Simulation summary

Compound; Functional; Remark; Segregation energy from the energetically most favorable site in bulk molybdenum (negative if exothermic) [eV]
grain-boundary diffusion of Cl in the bcc Mo Σ13 (510)[001] symmetric tilt boundary; RPBE; the same calculation in r2SCAN missed its lab check; -2.27